| crystal | case | functional | remark | enthalpy at 298 K relative to the separated reactants [kJ/mol] |
|---|---|---|---|---|
| an intermediate of the gas-phase ligand exchange HfF4 + Ga(CH3)3 → Hf(CH3)F3 + Ga(CH3)2F | singlet, with both the old and the new bonds | PW6B95-D3(BJ)//ωB97X-D3(BJ) | not checked against measurements | -46.7 |
| reactant-side complex (gas-phase protolysis, Ga(C2H5)3 + CH3CH2OH → Ga(CH3CH2O)(C2H5)2 + C2H6) | singlet state | ωB97M-V//ωB97X-D3(BJ) | not checked against measurements | -55.9 |
| exit-channel complex of the protolysis SiF4(g) + CH3C(O)OH(g) → SiF3OC(CH3)(O)(g) + HF(g) | singlet state | PW6B95-D3(BJ)//ωB97X-D3(BJ) | not checked against measurements | 21.7 |
| the product complex of the gas-phase ligand exchange HfHF3 + SiH4 → HfH2F2 + SiH3F | singlet | PBE0-D3(BJ)//ωB97X-D3(BJ) | not checked against measurements | 73.7 |